DFT results

We ran r²SCAN+rVV10 with HSE06 band edges on cadmium bromide (0001) [P63mc] [4H polytype] on top of platinum disulfide (0001) [P-3m1] and found that its valence-band offset (CdBr2 minus PtS2) is -2.01 eV and its conduction-band offset (CdBr2 minus PtS2) is 0.677 eV. We ran r²SCAN+rVV10 with HSE06 band edges on Ia-3 La2O3(110) on F-43m BP(110) and found that its valence-band offset (La2O3 minus BP) is -1.09 eV and its conduction-band offset (La2O3 minus BP) is 1.87 eV. We ran r²SCAN+rVV10 with HSE06 band edges on sodium bromide (110) [Fm-3m] on top of dysprosium oxytelluride (103) [I4/mmm] (remark: 4f levels left out) and found that its valence-band offset (NaBr minus Dy2O2Te) is -3.09 eV and its conduction-band offset (NaBr minus Dy2O2Te) is 0.580 eV. When zinc selenide (110) [F-43m] on top of indium monosulfide (010) [Pnnm] is calculated with r²SCAN+rVV10 with HSE06 band edges, the valence-band offset (ZnSe minus InS) is -0.189 eV and the conduction-band offset (ZnSe minus InS) is 0.265 eV. We ran r²SCAN+rVV10 with HSE06 band edges on mercuric iodide (001) [P42/nmc] on top of calcium pyrovanadate (100) [P-1] and found that its valence-band offset (HgI2 minus Ca2V2O7) is 1.67 eV and its conduction-band offset (HgI2 minus Ca2V2O7) is -1.07 eV. When sodium fluoride (100) [Fm-3m] on top of calcium scandate (100) [Pnma], lattice match 2 is calculated with r²SCAN+rVV10 with HSE06 band edges, the valence-band offset (NaF minus CaSc2O4) is -3.09 eV and the conduction-band offset (NaF minus CaSc2O4) is 0.550 eV. When silica(01-11) [P3221] on top of AlInP2(100) [P-4m2] [zincblende (110)] is calculated with r²SCAN+rVV10 with HSE06 band edges, the valence-band offset (SiO2 minus AlInP2) is -3.16 eV and the conduction-band offset (SiO2 minus AlInP2) is 2.52 eV. When ceria(111) [Fm-3m] on top of La3TaO7(110) [Cmcm] is calculated with r²SCAN+rVV10 with HSE06 band edges, the valence-band offset (CeO2 minus La3TaO7) is -0.823 eV and the conduction-band offset (CeO2 minus La3TaO7) is -2.27 eV.